Calculated properties

ordered In$_{0.5}$Ga$_{0.5}$N, (100) surface slab, about 8 Å thick ({11-20} on the underlying hexagonal axes), with Sc for the outermost In | HISS | electron affinity 2.51 eV
anti-CdCl2-type cesium oxide (11-20) surface, 10.3 Å film | PBE0@PBE | electron affinity 0.94 eV; vs measured: Cs2O (R-3m): electron affinity = 0.6 eV (n-type)
monoclinic Ba$_2$MgB$_2$S$_6$ (100) surface in C2/m, 9.9 Å film | DFT (r2SCAN) | electron affinity 2.24 eV
triclinic Ca$_2$CrN$_3$ (100) surface in P-1, 9.4 Å film | revTPSS | electron affinity 1.75 eV